{"compound": "LuAlO3", "space_group": "P63/mmc", "system": "-1% biaxial strain in the (10-10) plane", "method": "PBEsol", "energy relative to the unstrained cell [meV/atom]": 2.341, "mean in-plane stress, positive in tension [GPa]": -3.085}
{"compound": "NaCl-type SnAs", "system": "pressure: 3 GPa", "method": "MACE-MPA-0 (machine-learned potential)", "volume [Å³ per atom]": 23}
{"compound": "Nb5Al2C3", "space_group": "R-3m", "system": "+2.25% biaxial strain in the (0001) plane", "method": "SCAN", "volume [Å³ per atom]": 14}
{"compound": "ordered In0.5Al0.5Sb", "space_group": "P-4m2", "method": "PBEsol", "lattice constant a [Å]": 4.481, "lattice constant c [Å]": 6.340, "density [g/cm³]": 5.026, "mean distance to the nearest neighbour [Å]": 2.716}
{"compound": "ZrS2", "system": "sheet, +4.8% uniaxial strain in its plane, at right angles to a shortest lattice vector, other dimensions held", "method": "MACE-MPA-0 (machine-learned potential)", "energy relative to the unstrained cell [meV/atom]": 18.36, "uniaxial stress, positive in tension [N/m]": 2.979}
{"compound": "BiSbCl3I3", "space_group": "P3", "method": "MACE-MPA-0+D3(BJ) (machine-learned potential)", "energy of formation [eV per atom]": -0.9}
{"compound": "Sc2SbAsSe3Te3", "system": "atomically thin sheet", "method": "PBEsol", "theoretical band gap [eV]": 0.9}
{"compound": "OsNi2Si", "space_group": "Fm-3m", "system": "at the lattice parameters of MnNi2Si", "method": "SevenNet-l3i5 (machine-learned potential)", "remark": "without LO-TO splitting", "top optical phonon [cm⁻¹]": 197}
{"compound": "Ni2In3", "space_group": "P-3m1", "method": "LDA", "density of states within about 0.2 eV of the Fermi level [states/eV per atom]": 0.332}
{"compound": "CuZr", "space_group": "Cm", "system": "(001) plane strained biaxially by -1%", "method": "r2SCAN", "lattice constant a [Å]": 6.496, "lattice constant b [Å]": 8.149, "lattice constant c [Å]": 5.350, "density [g/cm³]": 7.463, "mean distance to the nearest neighbour [Å]": 2.621, "shortest distance from Zr to its first shell of neighbours [Å]": 2.676, "experiment": "unstrained CuZr (amorphous): density = 7.3 g/cm³"}
{"compound": "ordered MoS0.25Se1.75", "space_group": "Cm", "system": "(100) plane strained biaxially by +2.4%, remaining dimensions unchanged", "method": "PBE+D3(BJ)", "mean electron mass [electron masses]": 0.72}
{"compound": "spinel NiCo2S4", "system": "(110) plane strained biaxially by -2.4%", "method": "PET-OMat-S (machine-learned potential)", "energy relative to the unstrained cell [meV/atom]": 11.66, "mean in-plane stress, positive in tension [GPa]": -5.693}